DFT results

Crystal  System  Functional  Shortest Ca-Mo distance from the solute [Å]  Bader charge of the Ca solute [e]  Voronoi volume of the Ca solute [Å³]
Mo(Ca) Σ3 (111)/[1-10] symmetric tilt grain boundary, bcc Mo host with Ca at the boundary  energetically preferred site, 0.69 nm² of boundary area per solute atom  r2SCAN  2.89  1.17  19.8